Simulation summary

compound; symmetry; system; functional; result
MoYN3; Cmcm; -; r2SCAN; formation energy -1.11 eV/atom
CrZnF6; R-3; uniaxial strain ∥ [0001]: -2.4%; MACE-MPA-0 (machine-learned potential); lowest optical phonon at the zone centre (negative if imaginary) 95.56 cm⁻¹